We ran SG4 on trigonal C6Hf2Mo3V [P3m1, No. 156] (lattice parameters set to Hf2Ta3VC6 values) and found that its computed band gap is 0.00 eV. When cubic AgBr6Fr2Lu [Fm-3m, No. 225] (uniaxial [110] strain of +1.5%, laterally clamped) is calculated with DFT-r2SCAN, the computed smallest direct gap is 3.949 eV. We ran WC on tetragonal AlCCo2Fe [P4/mmm, No. 123] ((100) biaxial strain, ε∥ = +2%, ε⊥ = 0) and found that its computed band gap is 0.00 eV. When orthorhombic Ge2LuRu4Si2Y [Amm2, No. 38] is calculated with AM05, the formation energy is -0.75 eV per atom. We ran DFT-r2SCAN on trigonal AuBiPb [P3m1, No. 156] (lattice parameters set to AuSnBi values) and found that its lowest optical phonon at the zone centre (negative if imaginary) is 75.83 cm⁻¹. We ran DFT-PBEsol on In2Ga2PSb3 [R3m] and found that its elastic constant C33 is 103.4 GPa, its elastic constant C44 is 23.57 GPa, its Poisson's ratio (Hill average) is 0.278, its Vickers hardness (empirical estimate) is 4.063 GPa, its longitudinal speed of sound in a polycrystal is 4.007 km/s and its transverse speed of sound in a polycrystal is 2.222 km/s. We ran DFT-r2SCAN on Hf2GaN [R3m] (at 5 GPa) and found that its lattice constant a is 3.161 Å, its lattice constant c is 20.81 Å, its density is 12.19 g/cm³, its mean distance to the nearest neighbour is 2.375 Å, its shortest distance from Hf to its first shell of neighbours is 2.207 Å and its longest distance from Hf to its first shell of neighbours is 2.241 Å. When SrNiGeZn2 [Cmcm] is calculated with DFT-r2SCAN (remark: doubtful), the density of states within about 0.2 eV of the Fermi level is 0.419 states/eV per atom. We ran MACE-MPA-0 (machine-learned potential) on tetragonal InS2Sb [P4/mmm, No. 123] and found that its bulk modulus is 57 GPa. We ran HSEsol on CuAuMg6Zn4 [Imm2] and found that its density of states within about 0.4 eV of the Fermi level is 0.213 states/eV per atom. When cubic Cr3NPt [Pm-3m, No. 221] is calculated with DFT-r2SCAN (remark: not the ground state; doubtful), the volume is 11.0 Å³ per atom. We ran DFT-PBEsol on orthorhombic AgCu2Pt4Ti3 [Pmmm, No. 47] and found that its bulk modulus is 194 GPa. We ran AM05 on LaY3Ag2 [P4/mmm] and found that its formation energy is -0.20 eV per atom. We ran PET-OMat-S (machine-learned potential) on LiScC [F-43m] (-2% uniaxial strain along [111]) and found that its energy relative to the unstrained cell is 1.923 meV/atom and its uniaxial stress, positive in tension is -2.432 GPa. When orthorhombic In5Sb3Te3 [Pmm2, No. 25] is calculated with PET-MAD-S 1.6 (machine-learned potential) (remark: without LO-TO splitting), the highest zone-center phonon is 187 cm⁻¹. We ran DFT-r2SCAN on NbVRu [I4mm] and found that its density of states within about 0.2 eV of the Fermi level is 0.785 states/eV per atom and its mean Fermi velocity is 4.190 10⁵ m/s. We ran HSEsol+SOC on La2Pd2GeAs [P-6m2] (at 2 GPa) and found that its computed band gap is 0.00 eV. We ran PET-OMat-S (machine-learned potential) on cubic ordered Hf0.5Zr0.5Cr2 [F-43m, No. 216] and found that its volume is 15.0 Å³ per atom. When tetragonal Ag2CdS4Zr [I-4, No. 82] is calculated with DFT-r2SCAN, the formation energy is -0.87 eV per atom. When rhombohedral Br6CaPb2 [R-3m, No. 166] is calculated with r²SCAN+rVV10 (remark: doubtful), the hole mass (harmonic mean over directions) is 1.205 m_e. We ran DFT-HSE06 on trigonal Al3As4In3N2 [P3m1, No. 156] and found that its density of states within about 0.4 eV of the Fermi level is 0.040 states/eV per atom. When trigonal LaMnO6Sb [P312, No. 149] ((10-10) biaxial strain, ε∥ = -3%, ε⊥ = 0) is calculated with DFT-HSE06, the magnetic moment is 0.33 μB per atom. When orthorhombic Cs3S2Se2Ta [Fmm2, No. 42] (under biaxial strain of +1% in the (001) plane) is calculated with DFT-PBEsol, the volume is 38.1 Å³ per atom. We ran DFT-HSE06 on orthorhombic AlAs2Ga3Sb2 [Pmm2, No. 25] (under biaxial strain of -0.8% in the (100) plane) (remark: without LO-TO splitting) and found that its highest zone-center phonon is 362 cm⁻¹.